Simulation summary

When BaSrBi2B2S8 (Cm) is calculated with B3PW91 (remark: doubtful: it includes the strain energy of another functional's geometry), the energy of mixing from BaBiBS4 and SrBiBS4 in the C2/m structure is 1.497 meV/atom.